Simulation summary

| compound | symmetry | functional | remark | result |
|---|---|---|---|---|
| rhombohedral CsAcSSe | R3m | MGGAC | doubtful | hole mass (harmonic mean over directions) 1.137 m_e |
| monoclinic indium zinc zirconium nitride (In2ZnZrN4) | Pm | HISS | - | electron effective mass 0.26 electron masses |